At the DFT-r2SCAN level, Ba₃Au₄ (R-3, rhombohedral) shows a density of states within about 0.4 eV of the Fermi energy of 0.559 states/eV per atom.
At the DFT-PBEsol level, the MgZr₂Rh(110) surface (P4mm, tetragonal) (9.1 Å thick film) shows a surface energy of 1.69 J m⁻².
According to DFT (LDA), the Sr₂Pd(001) surface (Pnma, orthorhombic) (9.6 Å thick film) has a density of states within about 0.4 eV of the Fermi energy of 0.530 states/eV per atom.
At the DFT-r2SCAN level, TaMoAs₂ (P-3m1, trigonal) shows a unit-cell edge length a of 3.360 Å, a length of lattice vector c of 6.841 Å, a density ρ of 10.60 g/cm^3, an average nearest-neighbor distance of 2.575 Å and a shortest interatomic distance d_min of 2.564 Å.
According to DFT-r2SCAN, a neutral vacancy on the silver sublattice in Au₃Ag₂In (Pmmn, orthorhombic) (24-atom cell, chemical potentials of the pure elements) has a defect formation energy of 0.45 eV.
At the r2SCAN+rVV10 level, a substitutional rhenium impurity at the platinum site in sudovikovite (PtSe₂) (1/9 substitution) shows a density of states within about 0.4 eV of the Fermi energy of 0.201 states/eV per atom, a degree of spin polarisation around E_F of -26.98 % and a total spin magnetic moment of the cell of 2.946 Bohr magnetons.
At the PET-OMat-S (machine-learned potential) level, ordered In₂Al₁.₅Ga₀.₅NAs₃ (Cm, monoclinic) shows a formation enthalpy of -0.28 eV atom⁻¹.
At the DFT-HSE06 level, a substitutional indium impurity at the silicon site in Sc₃SiC (Pm-3m, cubic) (1/7 substitution) (remark: doubtful: it includes the strain energy of another functional's geometry) shows a substitutional energy of -0.26 eV.